| Crystal | Symmetry | Method | Bulk modulus [GPa] |
|---|---|---|---|
| Fe2MnAl | F-43m | r2SCAN | 152 |